1. Zr-Pd-Cu compound Zr2Pd9Cu (space group P4/mmm, tetragonal): r2SCAN Zr 4d orbital occupancy per atom 2.8, zirconium 4d band centre (filled states only, Fermi level at zero) -3.13 eV, Pd 4d orbital occupancy per atom 9.3, palladium 4d band centre (filled states only, Fermi level at zero) -2.88 eV, Cu 3d orbital occupancy per atom 9.8, copper 3d band centre (filled states only, Fermi level at zero) -1.90 eV
2. nickel palladium copper nitride (Ni2PdCuN) (space group P4/mmm, tetragonal): r2SCAN (remark: metallic, and in good metals electrons carry most of the heat) bulk-to-shear modulus ratio 2.97, longitudinal sound velocity 5.73 km/s, vt 2.76 km/s, Debye velocity 3.11 km/s, Debye characteristic temperature 417 K, κ_min 1.3 W/m·K
3. TaNiIrZn (space group I-4m2): r2SCAN nearest-neighbour Ni–Zn distance 2.67 Å, nearest-neighbour Ta–Ir distance 2.67 Å, nearest-neighbour Ta–Ni distance 2.67 Å
4. Sr2(OH)2IBr (space group Cm, monoclinic): r2SCAN electron effective mass along an axis tilted 4 degrees from [10−1] 0.38 m_0, electron mass transverse to that direction 0.36 m_0
5. Sr-Mg-Zn compound SrMgZn4 (space group F-43m, cubic): r2SCAN (remark: elastically unstable) mass density 5.35 g/cm3
6. Sr-Cu-Au-Ga compound Sr2Cu3AuGa4 (space group P-4m2, tetragonal): r2SCAN PDOS(EF) of strontium 4d orbitals per eV per atom of Sr 0.51, PDOS(EF) of copper 3d orbitals per eV per atom of Cu 0.11, PDOS(EF) of gold 5d orbitals per eV per atom of Au 0.11, PDOS(EF) of gallium 4s orbitals per eV per atom of Ga 0.050, PDOS(EF) of gallium 4p orbitals per eV per atom of Ga 0.57
7. technetium tribromide (TcBr3) (space group P63/mcm, hexagonal): r2SCAN+rVV10 maximum local spin magnetic moment μ_spin within a sphere 1.46 μ_B, stabilization energy of the best altermagnetic state over the best competing magnetic state -106 meV per magnetic atom
8. barium platinum germanide (BaPt2Ge) (space group Pmmn, orthorhombic): r2SCAN λ at the reflectance dip 410 nm, reflectivity at the dip 34 %
9. C12H10Br3N2Sb (space group P-1, triclinic): r2SCAN+rVV10 electron effective mass for density of states calculations 4.0 m_0, conduction band effective density of states Nc at 300 K 2e+20 cm⁻³, ΔE to next CB 0.11 eV, hole effective mass 7.6 m_0, hole DOS mass mdh 6.4 m_0, VB effective density of states at 300 K 4e+20 cm⁻³
10. La-Ag-Zn compound La3Ag5Zn6 (space group Immm, orthorhombic): r2SCAN R(450 nm) 60 %, R(550 nm) 65 %, R(633 nm) 68 %, R(650 nm) 67 %
11. LuSe2Br2 (space group P-1, triclinic): r2SCAN+rVV10 Se–Se nearest-neighbor distance 2.27 Å, nearest-neighbour Lu–Br distance 2.72 Å
12. Cr-Mn-Ru compound CrMnRu (space group Imma, orthorhombic): r2SCAN saturation magnetization 0.18 T, spin polarization at the Fermi level 35 %